Simulation summary

crystal  space group  functional  result
CsK2CoH6  R-3  r2SCAN meta-GGA  number of 5p electrons per cesium atom in filled states 5.9; occupied Cs 5p band centre relative to the VBM -9.38 eV; number of 3p electrons per potassium atom in filled states 6.0; occupied K 3p band centre relative to the VBM -14.24 eV; number of 3d electrons per cobalt atom in filled states 7.9; occupied Co 3d band centre relative to the VBM -0.58 eV
C18H16N2S4  P21/c  r2SCAN+rVV10  number of 2p electrons per carbon atom in filled states 2.8; occupied C 2p band centre relative to the VBM -5.03 eV; number of 1s electrons per hydrogen atom in filled states 0.7; occupied H 1s band centre relative to the VBM -5.71 eV; number of 2p electrons per nitrogen atom in filled states 3.6; occupied N 2p band centre relative to the VBM -3.87 eV
Mg3Pt12Al  P4/mmm  r2SCAN meta-GGA  D(E_F) with spin-orbit interaction 0.88 per eV per atom; cohesive energy per atom with spin-orbit coupling (SOC) 5.02 eV atom⁻¹
KCeBr3  C2/m  HSE06 hybrid DFT  calculated E_g^dir 1.21 eV
CsKPdS2  Imm2  r2SCAN+rVV10  effective mass of electrons 1.20 m_e
Sr2IrSi2  C2/m  r2SCAN meta-GGA  reflectivity (450 nm) 41 %; reflectivity (550 nm) 41 %; reflectivity (633 nm) 42 %; reflectivity (650 nm) 43 %
Mg7SCl12  R-3  r2SCAN shifted to the HSE06 gap  real part of the refractive index at 589 nm with the electric field perpendicular to c 1.77; n_c(589 nm) 1.78
YMgRh4Sb2  R-3m  r2SCAN meta-GGA  imaginary part of the dielectric constant due to interband transitions at 3 eV 10; imaginary part of the dielectric constant due to interband transitions at 5 eV 7.2
Gd3Ag3GeSi2  P-62m  r2SCAN meta-GGA  number of 5d electrons per gadolinium atom in filled states 2.2; centroid of the occupied Gd 5d PDOS (E_F = 0) -2.51 eV; number of 4f electrons per gadolinium atom in filled states 7.0; centroid of the occupied Gd 4f PDOS (E_F = 0) -5.33 eV; number of 4d electrons per silver atom in filled states 9.7; centroid of the occupied Ag 4d PDOS (E_F = 0) -5.15 eV
La6Ir2SeS3  C2/m  r2SCAN+rVV10  lanthanum 5d density of states at the Fermi energy per eV per lanthanum atom 0.79; lanthanum 4f density of states at the Fermi energy per eV per lanthanum atom 0.088; iridium 5d density of states at the Fermi energy per eV per iridium atom 0.15; selenium 4p density of states at the Fermi energy per eV per selenium atom 0.048; sulfur 3p density of states at the Fermi energy per eV per sulfur atom 0.10
CsYNiCl6  P312  HSE06 hybrid DFT  calculated E_g^dir 4.99 eV
Ag4BrCl2F  Pmn21  r2SCAN+rVV10  effective mass of electrons 0.36 m_e
calcium thioaluminate  Fddd  r2SCAN meta-GGA  number of 3p electrons per aluminum atom in filled states 1.6; number of 3p electrons per sulfur atom in filled states 4.9; occupied S 3p band centre relative to the VBM -1.88 eV
HoPt  Pnma  r2SCAN meta-GGA  D(E_F) with spin-orbit interaction 0.52 per eV per atom
GdBi3O4Cl4  Pmm2  r2SCAN+rVV10  modulus of rigidity (G) 35.6 GPa; Young's modulus (Y) 89.3 GPa; Poisson's ratio 0.25; D_calc 7.48 g/cm³; bulk modulus 49.3 GPa; elastic anisotropy (universal index) 1.6
RbK2PdF6  P21/c  r2SCAN meta-GGA  net spin moment 0.10 μ_B/atom